crystal & space group & theory & net spin moment [μB/atom] \\
\hline
tetragonal Fr$_{3}$PdF$_{5}$ & P4/mbm, No. 127 & r2SCAN & 0.0 \\